First-principles data

formula	system	functional	remark	result
reaction Al(CH3)(Cp)* → Al(Cp)* + CH3* on Al-terminated Al3Ti(110)	-	rev-vdW-DF2	this method puts whole depositions too far uphill	reaction energy (each species adsorbed separately) 0.07 eV
Zn(C2H5)* + MoOF4* → Zn(C2H5)F* + MoOF3* on Mo(110)	-	r2SCAN+rVV10//rev-vdW-DF2	this method puts whole depositions too far uphill	reaction energy (each species adsorbed separately) -0.17 eV
β-Si3N4(0001) with surface densities of 6.0 NH2/nm² and 6.0 NH/nm²	etch step (*N)2Si(OH)2 + H2O(g) → (*N)Si(OH)3 + *NH (H2O breaking the Si-N back bond; once the site has reacted with 1 H2O; the site also has a dative bond to *NH2), cell area 1.50 nm²	ωB97M-V//r2SCAN+rVV10 with a CCSD(T) cluster correction	not checked against measurements; other bonds change too	reaction energy (from the separated reactants to the product) -1.40 eV
reaction Ir(EtCp)* + H* → Ir* + EtCpH* on Ir(211)	EtCpH: 1-ethylcyclopentadiene	rev-vdW-DF2	this method puts whole depositions too far uphill	reaction energy (each species adsorbed separately) 0.36 eV
amorphous Si2N2O surface bearing 1.7 NH2 groups, 3.4 OH groups and 3.4 NH groups per square nanometer	etch step (*NH)(*O)SiF2 + HF(g) → (*O)SiF3···*NH2 (HF adding across the Si-N back bond; once the site has reacted with 1 HF), site: Si, initial bonds (Å): F 1.58, F 1.60, O 1.62, N 1.68, cell area (nm²): 1.18	r2SCAN+rVV10	not checked against measurements; its edge-sharing tetrahedra may be unusually reactive; one patch of a glass that a learned potential made; one site of one small amorphous model; the surface is metastable, as it has a lower form	reaction energy (from the separated reactants to the product) -0.49 eV
the reaction cyclo[CH(SiH2)CHCHCHCH]* → (Cp)* + SiH2* on Sc/Si-terminated ScSi(010) (axes c < a < b)	-	r2SCAN+rVV10//rev-vdW-DF2	not checked against measurements; the program warned about an electronic state	reaction energy (each species adsorbed separately) -0.90 eV
reaction AlH(N(CH3)2)2* → AlH(N(CH3)2)* + N(CH3)2* on Al/Rh-terminated RhAl(110)	-	r2SCAN+rVV10//rev-vdW-DF2	this method puts whole depositions too far uphill	reaction energy (each species adsorbed separately) 0.51 eV
H-covered Si(001)-2×1, with its top layer of Ge	reaction H* + H* → H2(g) (recombinative desorption) at neighbouring atoms of two dimers in one row (Ge-H and Ge-H), 2.36 nm² cell	rev-vdW-DF2//r2SCAN+rVV10	not checked against measurements; its electronic state is in doubt	reaction energy (to the adsorbed products, before desorption) 1.41 eV; desorption energy of the gaseous product 0.12 eV
amorphous MoO3 with an OH density of 4.1 nm⁻², as a model of native Mo oxide	reaction [C2H5O]* + MoCl5 → Cl* + [C2H5O]MoCl4 at a full inhibitor layer of ethanol (bound by EtOH + OH* → C2H5O* + H2O; 3.4 per nm²), supercell area of 1.46 nm²	r2SCAN+rVV10	not checked against measurements; in the adsorbed product the ligand only bridges to the surface; one patch of a glass that a learned potential made	reaction energy (from the separated reactants to the adsorbed products) -1.07 eV
the reaction CHOH* → CH* + OH* on Ru/Si-terminated CsCl-type RuSi(110)	-	r2SCAN+rVV10//rev-vdW-DF2	not checked against measurements	reaction energy (each species adsorbed separately) -0.54 eV
elementary step CCHCO* + * → CHC* + CO* on Ru(10-15)	-	r2SCAN+rVV10//rev-vdW-DF2	not checked against measurements	reaction energy (each species adsorbed separately) -1.16 eV
reaction iPr-amd* → CH3CH(CH3)NC(CH3)NC(CH3)CH3* + H* on Ni-terminated δ-Ni2Si(100) (axes b < a < c)	iPr-amd: N,N'-diisopropylacetamidinate	RPBE//rev-vdW-DF2	not checked against measurements	reaction energy (each species adsorbed separately) 0.17 eV